When ZrTiAs2 (P-3m1) is calculated with r2SCAN, the shear modulus G is 73.6 GPa, the Young's modulus E is 185 GPa, the transverse contraction ratio is 0.25, the density ρ is 6.35 g/cc, the bulk modulus B is 125 GPa and the A^U is 0.73.
We ran r²SCAN+U on LiMnO(AsO4) (P-1) and found that its shear modulus G is 69.0 GPa, its Young's modulus E is 169 GPa, its transverse contraction ratio is 0.22, its density ρ is 4.35 g/cc, its bulk modulus B is 90.6 GPa and its A^U is 1.3.
We ran r2SCAN on monoclinic MgBF5 (No. 15) and found that its shear modulus G is 24.8 GPa, its Young's modulus E is 59.6 GPa, its transverse contraction ratio is 0.20, its density ρ is 2.66 g/cc, its bulk modulus B is 24.7 GPa and its A^U is 2.9.
We ran r2SCAN on rhombohedral Sn2InCa4 (No. 166) and found that its shear modulus G is 21.7 GPa, its Young's modulus E is 53.8 GPa, its transverse contraction ratio is 0.24, its density ρ is 3.88 g/cc, its bulk modulus B is 34.6 GPa and its A^U is 0.17.